Simulation summary

At the r2SCAN+rVV10 with HSE06 band edges level, F-43m GaSb(110) on R-3m RbYS2(10-14) shows a valence offset (film less substrate) of 1.92 eV and a conduction offset (film less substrate) of -0.69 eV.

According to r2SCAN+rVV10 with HSE06 band edges, orthorhombic CaMnO$_3$ (010) deposited on TiO$_2$ (112) [I4$_1$/amd] has a valence offset (film less substrate) of 0.37 eV and a conduction offset (film less substrate) of -1.31 eV.